First-principles data

r²SCAN predicts that TaPt in Pm-3m has a DOS within ~0.2 eV of E_F of 1.312 states/eV per atom and a mean Fermi velocity ⟨v_F⟩ of 4.571 10⁵ m/s.
AM05 gives Ru2NiAl3 in P4/mmm, no. 123 (-1.6% uniaxial deformation along [001]) a DOS within ~0.2 eV of E_F of 0.587 states/eV per atom, an energy difference ΔE with respect to the unstrained lattice of 2.931 meV atom⁻¹ and a uniaxial stress (+ tensile, − compressive) of -4.291 GPa.
LDA gives Cd2Sn2STe3 in P4/mmm (on the lattice of Pb2Sn2STe3) a DOS within ~0.2 eV of E_F of 0.257 states/eV per atom.
MS0 predicts that CuMo8 in I4/mmm, no. 139 has a DOS within ~0.2 eV of E_F of 0.733 states/eV per atom.